DFT results

crystal  case  theory  remark  initial-state part of the Cl 2p3/2 shift (relative to Cl bonded to Ge in gaseous GeCl4) [eV]
α-cristobalite SiO2 (101) with silanol number αOH = 4.9 nm⁻² (single silanols)  Cl atom (in C6H18Cl2GeSbSi2; bonded to Ge; accepting an H bond from O; one of 2 alike) of the adsorbed product of the step O-GeCl3* + Sb(SiMe3)3 → O-GeCl2(Sb(SiMe3)2)* + SiMe3Cl (earlier: GeCl4 binds at O-H and loses Cl as HCl), surface coverage 0.61 nm⁻²  r²SCAN ΔSCF on r²SCAN+rVV10 geometries  not checked against measurements; the product may have lower forms  -0.32